DFT results

## V<sub>4</sub>Al<sub>3</sub> in I4/mmm, tetragonal
HSE06 hybrid DFT results
remark: doubtful: it includes the strain energy of another functional's geometry
energy of formation: -0.3 eV per atom

## Mg8SeSTe6 in Pm
PET-MAD-S 1.6 (machine-learned potential) results
energy of formation: -1.2 eV per atom

## Be<sub>2</sub>Zn<sub>3</sub>CdSe<sub>4</sub>Te<sub>2</sub> in P1, triclinic
r2SCAN meta-GGA results
energy of formation: -0.7 eV per atom

## ScPt<sub>2</sub>Ga in P6<sub>3</sub>/mmc, hexagonal
HSE06 hybrid DFT results
remark: doubtful: it includes the strain energy of another functional's geometry
energy of formation: -1.2 eV per atom

## BaMgAgGe2 in I-4m2
BEEF-vdW results
energy of formation: -0.4 eV per atom

## Sc4InN5 in I4/m
GAM results
energy of formation: -0.9 eV per atom

## MgSnSiO5 in Cc
optB88-vdW results
remark: doubtful: it includes the strain energy of another functional's geometry
energy of formation: -2.6 eV per atom

## CaAlGaTe<sub>4</sub> in Ama2, orthorhombic
PET-OMat-S (machine-learned potential) results
energy of formation: -0.7 eV per atom

## RhCu<sub>3</sub> in Cmmm, orthorhombic
PET-OMat-S (machine-learned potential) results
energy of formation: 0.0 eV per atom

## Cu<sub>2</sub>AlTlSe<sub>4</sub> in I-4, tetragonal
vdW-DF3-opt1 results
remark: doubtful: it includes the strain energy of another functional's geometry
energy of formation: -0.4 eV per atom

## LaInS<sub>3</sub> in Pnma, orthorhombic
r2SCAN+SOC results
energy of formation: -1.7 eV per atom

## Na<sub>2</sub>SrPbBr<sub>6</sub> in R3, rhombohedral
r2SCAN+rVV10+SOC results
energy of formation: -1.9 eV per atom

## Mg<sub>2</sub>ZnNi in P4/mmm, tetragonal
rMS-RPBEl results
energy of formation: -0.1 eV per atom

## Ti4BC3 in Cm
r2SCAN meta-GGA results
energy of formation: -0.6 eV per atom

## BeZnSi2P4 in I-4
PET-OMat-S (machine-learned potential) results
energy of formation: -0.4 eV per atom

## Mg<sub>2</sub>ZrRh<sub>4</sub>In in P4/mmm, tetragonal
DFT (PBEsol) results
energy of formation: -0.7 eV per atom

## MgCoB in P4/nmm, tetragonal
DFT-LDA results
energy of formation: -0.2 eV per atom

## Tl<sub>2</sub>Ga<sub>2</sub>SSe<sub>3</sub> in R3m, rhombohedral
rVV10 results
energy of formation: -0.3 eV per atom

## Na2KAt3 in P-3m1
r2SCAN meta-GGA results
energy of formation: -1.6 eV per atom

## B4PAs2Sb in Pmm2
SCAN+rVV10 results
energy of formation: 0.0 eV per atom

## MgHg<sub>3</sub>S<sub>2</sub>Se<sub>2</sub> in R3m, rhombohedral
AM05 results
energy of formation: -0.4 eV per atom

## TiTaAgAl in Pmmm, orthorhombic
DFT (PBEsol) results
remark: doubtful: it relaxed to a cell whose proportions differ from the given one's by over 8%
energy of formation: -0.1 eV per atom

## HfAuCu4 in F-43m
r2SCAN-L results
energy of formation: -0.2 eV per atom

## CdSn<sub>2</sub>I<sub>4</sub>Br<sub>2</sub> in C2/m, monoclinic
r2SCAN+rVV10 results
energy of formation: -0.9 eV per atom

## Y<sub>4</sub>Se<sub>3</sub>S<sub>3</sub> in Pmc2<sub>1</sub>, orthorhombic
vdW-DF-C09 results
remark: doubtful: it includes the strain energy of another functional's geometry
energy of formation: -2.2 eV per atom

## Hf2Ti2Ru in R-3m
r2SCAN+rVV10 results
energy of formation: -0.4 eV per atom

## HfPbO<sub>4</sub> in I-4m2, tetragonal
DFT (PBEsol) results
energy of formation: -2.2 eV per atom

## Cs<sub>3</sub>Rb<sub>3</sub>Cl<sub>2</sub>Br<sub>4</sub> in C2, monoclinic
DFT-LDA results
remark: doubtful: it includes the strain energy of another functional's geometry
energy of formation: -2.0 eV per atom

## calcium zinc oxysulfide in P6<sub>3</sub>mc, hexagonal
SevenNet-0+D3(BJ) (machine-learned potential) results
energy of formation: -2.0 eV per atom

## Co2CrTe4 in P-42m
r2SCAN+rVV10 results
remark: not the ground state; doubtful
energy of formation: 0.1 eV per atom

## lanthanum tungsten nitride in Cmcm, orthorhombic
DFT (PBEsol) results
energy of formation: -1.0 eV per atom

## Li<sub>2</sub>CdSnTe<sub>3</sub>Se in Cm, monoclinic
WC results
remark: doubtful: it includes the strain energy of another functional's geometry
energy of formation: -0.6 eV per atom